DFT results

According to HSE06+D3(BJ), monoclinic MgThBr6 (space group C2/m) has a bulk elastic modulus of 21 GPa.